First-principles data

crystal & symmetry & case & functional & result \\
\hline
MnK$_2$OF$_4$ & P4/mmm, #123 & transition: Néel & r2SCAN+U fit to orders, mean field & molecular-field Néel point (fit to ordered spin states) 462 K \\
IrMgSr$_2$O$_6$ & I4/m, #87 & transition: Néel & r2SCAN fit to orders, mean field & molecular-field Néel point (fit to ordered spin states) 184 K \\
Ru$_2$BaO$_6$ & P$\bar{3}$1m, #162 & transition: Néel & r2SCAN fit to orders & molecular-field Néel point (fit to ordered spin states) 1099 K; Weiss temperature θ from a fit to spin-configuration energies -1264 K; width of the magnon spectrum from mapping the energies of magnetic orders onto a spin model 201 meV; spin-wave velocity (total-energy mapping) 68.3 km/s \\
Co2PtS3 & P42/mmc & - & r2SCAN+rVV10 fit to orders, mean field & molecular-field Néel point (fit to ordered spin states) 571 K \\